First-principles data

the gas-phase reaction GeMe3Et → GeMe3 + Et was studied in PBE0-D3(BJ), where its bond dissociation enthalpy at 298 K equals 308.8 kJ/mol and its reaction entropy at 298 K and 1 bar equals 186 J/(mol K).
The reaction O-H* + Mo(C6H6)2 → O-Mo(C6H6)(C6H6·H)* on amorphous WO3 with an OH density of 4.1 nm⁻², as a model of native W oxide (simulation cell cross-section 1.46 nm²) was studied in r2SCAN+rVV10 (remark: this method missed its lab check on barriers; a lower path may exist; a spin crossing wasn't calculated; a structure isn't fully relaxed; one patch of a glass that a learned potential made; the path was followed in a higher electronic state), where its transition-state energy (relative to the separated reactants) equals -0.25 eV.
An O atom (bonded to 3 In and 1 Zn at 2.10 to 2.25 Å) in amorphous oxide with a metal composition of In:Ga:Zn = 4:1:1 (pristine, quenched model 4) was studied in HSE06 on r2SCAN geometries (remark: such values missed their lab check; a learned potential made the glass), where its quadrupole coupling C_Q of ¹⁷O equals 2.86 MHz.
Within LAK on r2SCAN geometries, an O atom (bonded to 3 Ga; 3.12 Å from the defect) at an O vacancy holding one H (charge +1; as H on metal; the missing O was bonded to 3 Ga; nearest metals Ga at 1.8 Å, Ga at 2.0 Å, Ga at 2.3 Å, Ga at 3.3 Å and Zn at 3.4 Å) in amorphous GaZnO_x (Ga/Zn = 2/1) (remark: such values missed their lab check; a learned potential made the glass) is found to have a quadrupole coupling C_Q of ¹⁷O of 5.37 MHz.
The (0001) facet of hexagonal molybdenum phosphide (space group P-6m2, no. 187) (WC-type, 15.9 Å thick slab, relaxed (1×1) surface cell, cleaved between atomic layers 1.59 Å apart, opposite faces P- and Mo-terminated, topmost P atom of the P-terminated face) was studied in DFT-r2SCAN, where its outward displacement from the bulk site equals -0.01 Å, its lateral displacement from the bulk site equals 0.00 Å, its Bader charge equals -0.39 e and its shortest P-Mo distance equals 2.432 Å.
Within DFT-r2SCAN, wurtzite Al0.75Sc0.25N doped with Hf (6.25% of cation sites), charge-compensated by cation vacancies (2.08% of cation sites) ((0001)-oriented film at -3% biaxial strain, single Al32Sc12Hf3N48 special quasirandom structure) (remark: not checked against measurements) is found to have a static permittivity perpendicular to c (at fixed strain) of 9.28 and a static permittivity along c (at fixed strain) of 13.07.
Within harmonic transition-state theory on rev-vdW-DF2, the decomposition of adsorbed SiCl3OC(CH3)(CHC(CH3)(O)) to adsorbed acetylacetonate and adsorbed SiCl3 on the silicon-terminated (011) face of RhSi in the MnP structure (indexed with b < a < c) (acac: acetylacetonate) (remark: this method missed its lab check on barriers) is found to have a log10 of the backward rate constant in s⁻¹ (300 °C, per site at unit coverages) of -3.5 and a log10 of the reaction probability per collision from the gas (300 °C) of -1.6.
Within r2SCAN+rVV10, Cl adsorbed on clean cubic TaN(100), coverage 5.2 nm⁻² (0.77 nm^2 surface supercell) (remark: from a provisional projection; r2SCAN+rVV10's magnetism here may be an artefact; the starting surface has a lower form) is found to have a mean ICOHP of the intact back bonds to N before the modification (surface Ta bonded to 1 Cl of the added atoms) of -4.08 eV and a mean ICOHP of the intact back bonds to N after the modification (surface Ta bonded to 1 Cl of the added atoms) of -3.87 eV.
The [0001] step on the (10-10) surface of hexagonal ruthenium metal (space group P63/mmc, no. 194) ((3-1-20) vicinal slab, no reconstruction, step height 1 layer, terrace width 6.7 Å, short first interlayer spacing on the terrace, second-lowest-energy step-edge termination (PBEsol), minimum coordination number 5 at Ru) was studied in LDA on rescaled PBEsol geometries (remark: the same calculation in r2SCAN+rVV10 missed its lab check), where its step formation energy per period equals 1253 meV and its step formation energy per length equals 296.9 meV/Å.
Within ωB97M-V//ωB97X-D3(BJ), Ru(CO)⁺ → Ru⁺ + CO (gas phase) (remark: not checked against measurements; an atom's spin-orbit lowering may be too small) is found to have a dissociation energy at 0 K of 1.39 eV.
Within DFT-PBEsol, B-doped wurtzite Al0.67Sc0.33N with B on 8.33% of cation sites ((0001) monodomain film, in-plane biaxial strain -3%, a single quasi-random Al28Sc16B4N48 configuration) (remark: not checked against measurements) is found to have an elastic constant C11 of 294 GPa, an elastic constant C12 of 160 GPa, an elastic constant C13 of 123 GPa, an elastic constant C33 of 228 GPa and an elastic constant C44 of 69 GPa.
the gas-phase reaction SiCl3OCH(CH2N(CH3)2)(CH3) → CH3N(CH2)CH3 + SiCl3OCHCH3 was studied in ωB97M(2)//PBE0-D3(BJ) (remark: not checked against measurements), where its reaction enthalpy at 298 K equals 348.9 kJ/mol.
The point defect As_Ga in CuAu-I ordered InGaAs2 (ordered alloy, ground-state structure in each charge state) was studied in DFT-HSE06 (remark: not checked against measurements), where its relaxation volume (charge +2, Fermi level at the valence band top) equals 8.5 Å³, its relaxation volume (charge +2, Fermi level at the conduction band bottom) equals 41.8 Å³, its slope of the formation energy with tensile biaxial strain in the (001) plane (charge +2, Fermi level at the valence band top) equals -97 meV/% and its slope of the formation energy with tensile strain under uniaxial stress along [100] of the tetragonal cell (charge +2, Fermi level at the valence band top) equals -48 meV/%.
An O atom (bonded to 2 In and 1 Ga; to 2 In and 2 Ga without the defect; 2.07 Å from the defect) at an O vacancy (charge +2; the missing O was bonded to 3 In and 1 Ga; nearest metals In at 2.2 Å, Ga at 2.3 Å, In at 2.3 Å, In at 2.8 Å and Ga at 3.1 Å) in amorphous In-Ga oxide (In:Ga = 3:1) was studied in DFT-r2SCAN (remark: such values missed their lab check; a learned potential made the glass), where its quadrupole coupling C_Q of ¹⁷O equals 6.24 MHz and its field-gradient asymmetry η equals 0.34.
V_O defect in amorphous In-Ga-Zn oxide, In/Ga/Zn = 1/1/2 (realization no. 3 of the 162-atom cell) was studied in DFT-HSE06 (remark: a learned potential made the glass; not checked against measurements), where its long-range migration barrier from the deepest site (charge +2) equals 1.63 eV.
An O atom (neighbours Ga at 1.84 Å (which has 3 O), Ga at 1.88 Å (4 O), Zn at 2.02 Å (4 O); 3.26 Å from the defect) at an O vacancy holding one H (charge 0; as H on metal; the missing O was bonded to 2 Ga and 1 Zn; nearest metals Zn at 1.4 Å, Ga at 1.9 Å, Ga at 2.3 Å, Zn at 3.1 Å and Zn at 3.7 Å) in amorphous oxide with a metal composition of In:Ga:Zn = 1:3:2 was studied in LAK on r2SCAN geometries (remark: a learned potential made the glass; this form is never the stable one in HSE06), where its net s spin on the atom (in its PAW sphere) equals 0.004 electrons and its net p spin on the atom (in its PAW sphere) equals 0.056 electrons.
Within rev-vdW-DF2, 1,3-dimethylimidazol-2-ylidene adsorbed on bare Co(0001) (molecular adsorbate, areal density 1.19 nm⁻²) (remark: the same calculation in r2SCAN+rVV10 missed its lab check) is found to have an adsorption energy (negative if bound) of -1.95 eV.
wurtzite GaN with Zn on 8.33% of the cation sites and Ti on 8.33% of the cation sites (stress-free, one quasi-random Ga40Zn4Ti4N48 cell, single domain) was studied in DFT-PBEsol (remark: not checked against measurements), where its piezoelectric constant e33 equals 0.87 C/m², its piezoelectric constant e31 equals -0.42 C/m², its piezoelectric constant e15 equals -0.24 C/m² and its piezoelectric constant e31,f of a clamped film equals -0.68 C/m².
Within rev-vdW-DF2, gaseous W(C12H10N3)2(NtBu)2 (C12H10N3 has SMILES c1ccc(N=N[N-]c2ccccc2)cc1) (from the crystal with space group P-1, 2 formula units per primitive cell) is found to have a dipole moment of 0.74 D and a mean W-N bond length of 2.071 Å.
A Ga atom (bonded to 4 O; 3.39 Å from the defect) at interstitial H (charge -1; as H on metal; nearest metals In at 1.8 Å, Ga at 2.1 Å, Ga at 3.1 Å, Ga at 3.4 Å and Ga at 3.7 Å) in amorphous InGaO_x (In/Ga = 1/2) was studied in HSE06 on r2SCAN geometries (remark: such values missed their lab check; a learned potential made the glass; usually not the lowest form at this charge), where its quadrupole coupling C_Q of ⁷¹Ga equals 6.3 MHz.
Within RPBE//r2SCAN+rVV10, the etch step (*O)3SiCl + HF(g) → (*O)2SiClF + *OH (HF breaking the Si-O back bond) on a-SiO2 (4.1 OH/nm²) (initial d(Si-O) = 1.61, 1.63, 1.64 Å and d(Si-Cl) = 2.01 Å at the reacting Si, 1.64 Å bond broken, cell area 1.45 nm²) (remark: r2SCAN+rVV10 missed its lab check on barriers; one patch of a glass that a learned potential made; one site of one small amorphous model; the surface is metastable, as it has a lower form) is found to have an activation barrier (from the adsorbed state) of 1.46 eV, a transition-state energy (relative to the separated reactants) of 1.11 eV and a reverse barrier of 2.28 eV.
Interstitial H in Al (space group Fm-3m) (108-site supercell) was studied in DFT-r2SCAN (remark: not checked against measurements), where its site preference energy (by which it's more stable than H off-centre on a vacant Al site, with any replaced atom going to the bulk) equals 0.38 eV.
Within ωB97X-D3(BJ), gaseous AlFCl⁻ (singlet, anion of: chlorofluoroaluminium) is found to have a Hirshfeld charge on the Al atom of -0.14 e, a Hirshfeld charge on the F atom of -0.40 e and a Hirshfeld charge on the Cl atom of -0.45 e.
Within r2SCAN-D4//ωB97X-D3(BJ), the process e⁻ + W(C2H4)(CO)5 → W(CO)5⁻ + C2H4 (DEA, gas phase) (remark: not checked against measurements) is found to have a thermochemical threshold energy at 0 K of -0.95 eV.
the intermediate in the aqueous oxidation of the Si-Ge bond of SiH2(GeH3)-GeH3 (a cluster model of SiGe) by H2O2 with F⁻ (3 further explicit waters, etchant at 1 mol/L, its parts already together, multistep oxidation; at this point: adduct) was studied in B3LYP-D4/C-PCM, where its Si-Ge distance (bond to the leaving group) equals 2.507 Å, its Si-O distance (new bond) equals 1.995 Å and its angle between the new bond and the bond to the leaving group equals 172 degrees.
electron-impact ion-pair formation of Au⁺ and F⁻ from gas-phase AuF was studied in CCSD(T)//ωB97X-D3(BJ) (remark: not checked against measurements), where its thermochemical threshold energy at 0 K equals 8.81 eV.
Within optB88-vdW//r2SCAN+rVV10, the reaction MoOF4 → MoOF3* + F* (opening one of the surface's Si-Si bonds) on dimerized Si(100)-(2×1) surface saturated with one H atom per dimer atom (simulation cell cross-section 1.18 nm²) (remark: r2SCAN+rVV10 missed its lab check on barriers; a lower path may exist; a spin crossing wasn't calculated; a structure isn't fully relaxed) is found to have a transition-state energy (relative to the separated reactants) of 0.67 eV.
the gas-phase reaction ZnMe(acac) → ZnMe + acac (acac: acetylacetonato) was studied in a collision-limit estimate on r2SCAN-D4//PBE0-D3(BJ) (remark: not checked against measurements), where its log10 of an upper bound on the high-pressure rate constant in s⁻¹ (200 °C) equals -25.0, its log10 of an upper bound on the high-pressure rate constant in s⁻¹ (300 °C) equals -17.3 and its log10 of an upper bound on the high-pressure rate constant in s⁻¹ (400 °C) equals -11.9.
An O atom (in Cl3HOTa; bonded to H and Ta) of the adsorbed product of the step O-TaCl4* + H2O → O-TaCl3(OH)* + HCl (earlier: TaCl5 binds at O-H and loses Cl as HCl) on a-InGaZnO4 (6.9 OH/nm²) (adsorption density 0.86 nm⁻²) was studied in HSE06 ΔSCF on r2SCAN+rVV10 geometries (remark: its lab check passed, but had no case like this; one small patch, and a learned potential made the glass; the surface is metastable, as it has a lower form; the product may have lower forms), where its core-level O 1s binding energy (from the vacuum level of the adsorbate-free surface, calibrated to one measured line) equals 537.03 eV and its core-level O 1s binding-energy shift (relative to the substrate's own line) equals 2.49 eV.
Within LAK, Heusler MgNi2Sn (structure optimized with r2SCAN) is found to have a ballistic conductance per area (across the (001) plane) of 0.892 ×10¹⁵ S/m², a ballistic conductance per area (across the (110) plane) of 0.909 ×10¹⁵ S/m² and a ballistic conductance per area (across the (111) plane) of 0.934 ×10¹⁵ S/m².
Within HSE06 (relaxed in HSE06), N-doped amorphous In-Zn-O (one N_O, In:Zn = 1:5) (on a fourfold O site with Zn (2.08, 2.08 Å) and In (2.20, 2.31 Å) neighbors in the pristine host, Fermi energy at the conduction band edge, with respect to ½N2 and ½O2) (remark: a learned potential made the glass; not checked against measurements, and a related check on crystals missed; one site in one model) is found to have a formation energy (charge +1) of 5.30 eV, a formation energy (charge 0) of 4.68 eV and a formation energy (charge -1) of 3.80 eV.
Within optB88-vdW//rev-vdW-DF2, the (100) surface of Mo5Si3 (space group I4/mcm) (outer planes as cut: Mo2/Si2/Mo2/Mo2Si2 at depths of 0.0/0.6/1.4/2.2 Å, axes: 9.7 × 9.7 × 4.9 Å) (remark: not checked against measurements) is found to have a surface energy of 2.85 J/m².